Calculated properties

* aqueous [Pb(SO4)(H2O)3], distorted seesaw, singlet, ligand bound by 1 sulfuryl O; ligand, in any protonation state: sulfate: ωB97M-V/SMD//B3LYP-D4 with no outer waters Wiberg bond order from Pb to the ligand's sulfuryl O 0.36, smallest Wiberg bond order among the Pb–OH2 bonds 0.21, highest WBI among the Pb–H2O bonds 0.28